First-principles data

HISS gives the bismuth–vacancy pair in c-Si (net magnetization 2 μB (q = +1), 1 μB (q = 0)) (remark: the spin is unsure; may be a broken-symmetry spin state) a configuration coordinate displacement ΔQ for the +1/0 transition of 1.73 amu^½ Å and a max. atomic displacement, +1/0 of 0.20 angstrom. HISS predicts that chromium at the gallium position in ZnGaInO4 (space group P2/m, no. 10) (cation-ordered structure, total magnetic moment 1 μB for q = +2 and 2 μB for q = +1) has a configuration coordinate displacement ΔQ for the +2/+1 transition of 2.33 amu^½ Å and a max. atomic displacement, +2/+1 of 0.16 angstrom. HSE gives O vacancy near the amorphous HfO2/amorphous In3GaZn2O8 interface (at a depth of 0.1 Å in amorphous HfO2 from interface 2, with 2 Hf and 1 Zn nearest neighbors) (remark: one site in one model; one charge is only metastable; a nearby site is lower; a lower state of another sort isn't counted; a lower structure may be missing; this method missed its lab check; includes rebonding) a configuration coordinate displacement ΔQ for the +2/0 transition of 23.0 amu^½ Å. r²SCAN predicts that a vacancy of In in zinc-blende InP (space group F-43m) (net spin 2 μB at charge -1 and 1 μB at charge -2) (remark: the same atoms are lower as another defect; the spin is unsure) has a configuration coordinate displacement ΔQ for the -1/-2 transition of 3.59 amu^½ Å and a max. atomic displacement, -1/-2 of 0.28 angstrom. DD-r²SCAN gives tungsten at the silicon position in 4H-SiC (space group P63mc, no. 186) (k configuration on the Si sublattice, M(q = +1) = 1 μ_B, M(q = 0) = 2 μ_B) a configuration coordinate displacement ΔQ for the +1/0 transition of 0.70 amu^½ Å and a max. atomic displacement, +1/0 of 0.05 angstrom. HSE gives chromium at the silicon position in beta-Si3N4 (net magnetization 3 μB (q = -1), 4 μB (q = -2)) a configuration coordinate displacement ΔQ for the -1/-2 transition of 1.22 amu^½ Å and a max. atomic displacement, -1/-2 of 0.13 angstrom. DD-r²SCAN gives a defect pair of an oxygen monovacancy and arsenic at the silicon position in low quartz (SiO2) (total magnetic moment 0 μB for q = +1 and 1 μB for q = 0, metastable configuration at q = 0) a configuration coordinate displacement ΔQ for the +1/0 transition of 10.16 amu^½ Å and a max. atomic displacement, +1/0 of 0.88 angstrom. HISS predicts that an oxygen monovacancy in c-In2O3 (net magnetization 0 μB (q = +2), 1 μB (q = +1)) has a configuration coordinate displacement ΔQ for the +2/+1 transition of 2.74 amu^½ Å and a max. atomic displacement, +2/+1 of 0.13 angstrom. HSE predicts that a defect pair of interstitial hydrogen and scandium at the hafnium position in monoclinic HfO2 (net magnetization 1 μB (q = +1), 0 μB (q = 0)) has a configuration coordinate displacement ΔQ for the +1/0 transition of 3.28 amu^½ Å and a max. atomic displacement, +1/0 of 0.16 angstrom. DD-r²SCAN predicts that an oxygen divacancy in wurtzite ZnO (space group P63mc, no. 186) (net magnetization 0 μB (q = +2), 1 μB (q = +1)) (remark: one charge is never the lowest (negative U)) has a configuration coordinate displacement ΔQ for the +2/+1 transition of 6.12 amu^½ Å and a max. atomic displacement, +2/+1 of 0.43 angstrom. DD-r²SCAN predicts that an aluminum monovacancy in wurtzite AlN (space group P63mc, no. 186) (net magnetization 3 μB (q = 0), 2 μB (q = -1)) has a configuration coordinate displacement ΔQ for the 0/-1 transition of 1.19 amu^½ Å and a max. atomic displacement, 0/-1 of 0.11 angstrom. HISS predicts that a vacancy of O in α-Al2O3 (space group R-3c) (net spin 0 μB at charge 0 and 1 μB at charge -1) (remark: one charge is never the lowest (negative U)) has a configuration coordinate displacement ΔQ for the 0/-1 transition of 3.27 amu^½ Å and a max. atomic displacement, 0/-1 of 0.49 angstrom. HSE06+D3(BJ) predicts that an O dangling bond (backed by one Hf) near the interface of amorphous HfO2 on monolayer WSe2 (1.3 Å into the amorphous HfO2 from interface 1) (remark: one site in one model; this method missed its lab check; includes rebonding) has a configuration coordinate displacement ΔQ for the +1/-1 transition of 31.4 amu^½ Å. HSE predicts that a Si monovacancy near the SiO2/Si(001) interface (model 3) (3.3 Å into the Si from interface 2, at a site bonded to 4 Si) (remark: one site in one model; one charge is only metastable; the defect moves or rebonds away from this site; a nearby site is lower; this method missed its lab check) has a configuration coordinate displacement ΔQ for the +2/+1 transition of 2.3 amu^½ Å. HSE gives interstitial O near the interface of amorphous HfO2 on amorphous InGaZnO4 (0.5 Å into the amorphous HfO2 from interface 1, bonded to 1 Hf + 1 O + 1 Zn at charge 0, bonded to 1 Hf + 1 In + 1 Zn at charge -2) (remark: one site in one model; includes a wider rearrangement of the stack; not converged with the cell's size; its depth differs with its charge; this method missed its lab check; includes rebonding) a configuration coordinate displacement ΔQ for the 0/-2 transition of 28.9 amu^½ Å. DD-r²SCAN gives carbon at the oxygen position in monoclinic Ga2O3 (O site surrounded by 3 Ga atoms averaging 1.91 Å away, m_tot(q = +2) = 0 μB, m_tot(q = +1) = 1 μB, q = +1 not in its ground-state configuration) (remark: one charge is never the lowest (negative U)) a configuration coordinate displacement ΔQ for the +2/+1 transition of 2.85 amu^½ Å and a max. atomic displacement, +2/+1 of 0.18 angstrom. DD-r²SCAN gives a defect pair of interstitial hydrogen and a tin substitutional in diamond-cubic Ge (space group Fd-3m, no. 227) (net magnetization 1 μB (q = 0), 0 μB (q = -1)) (remark: one charge is never the lowest (negative U)) a configuration coordinate displacement ΔQ for the 0/-1 transition of 2.32 amu^½ Å and a max. atomic displacement, 0/-1 of 0.14 angstrom. DD-r²SCAN predicts that tellurium at the oxygen position in monoclinic ZrO2 (space group P21/c, no. 14) (O site surrounded by 3 Zr atoms averaging 2.09 Å away, m_tot(q = 0) = 0 μB, m_tot(q = -1) = 1 μB) has a configuration coordinate displacement ΔQ for the 0/-1 transition of 2.02 amu^½ Å and a max. atomic displacement, 0/-1 of 0.18 angstrom. DD-r²SCAN gives a vacancy of N in wurtzite GaN (space group P63mc) (net spin 0 μB at charge +3 and 1 μB at charge +2) (remark: one charge is never the lowest (negative U)) a configuration coordinate displacement ΔQ for the +3/+2 transition of 3.76 amu^½ Å and a max. atomic displacement, +3/+2 of 0.22 angstrom. r²SCAN predicts that interstitial hydrogen in HfSiO4 (space group I41/amd, no. 141) (net magnetization 1 μB (q = 0), 0 μB (q = -1)) (remark: one charge is never the lowest (negative U)) has a configuration coordinate displacement ΔQ for the 0/-1 transition of 2.90 amu^½ Å and a max. atomic displacement, 0/-1 of 0.66 angstrom. HSE gives an aluminum substitutional in C (space group Fd-3m, no. 227) (net magnetization 1 μB (q = 0), 0 μB (q = -1)) a configuration coordinate displacement ΔQ for the 0/-1 transition of 0.38 amu^½ Å and a max. atomic displacement, 0/-1 of 0.05 angstrom. DD-r²SCAN predicts that a silicon monovacancy in Si2N2O (space group Cmc21, no. 36) (total magnetic moment 0 μB for q = -2 and 1 μB for q = -3, metastable configuration at q = -3) has a configuration coordinate displacement ΔQ for the -2/-3 transition of 4.35 amu^½ Å and a max. atomic displacement, -2/-3 of 0.86 angstrom. HSE gives an O vacancy near the interface of HfO2/SiO2 on Si(110) (0.6 Å into the amorphous SiO2 from interface 2, the first interface of SiO2 with HfO2, at a site bonded to 2 Hf + 1 Si) (remark: one site in one model; one charge is only metastable; not converged with the cell's size; this method missed its lab check; includes rebonding) a configuration coordinate displacement ΔQ for the +2/+1 transition of 11.0 amu^½ Å. HSE gives Ti on Ga's site in zinc-blende GaAs (space group F-43m) (net spin 1 μB at charge 0 and 2 μB at charge -1) a configuration coordinate displacement ΔQ for the 0/-1 transition of 1.28 amu^½ Å and a max. atomic displacement, 0/-1 of 0.04 angstrom. HSE gives H_i near the a-SiO2/a-InGaZnO4 interface (5.7 Å from interface 1 in a-SiO2, bonded to 1 O for q = +1 and to 1 Si for q = -1) (remark: one site in one model; one charge is only metastable; its depth differs with its charge; this method missed its lab check; includes rebonding) a configuration coordinate displacement ΔQ for the +1/0 transition of 6.6 amu^½ Å. HSE gives an N vacancy near the interface of Al2O3 on Al0.25Ga0.75N(0001) (6.1 Å into the Al0.25Ga0.75N from interface 2, the N face, (000-1), of Al0.25Ga0.75N against Al2O3, at a site bonded to 1 Al + 3 Ga) (remark: one site in one model; this method missed its lab check) a configuration coordinate displacement ΔQ for the +3/+1 transition of 7.2 amu^½ Å.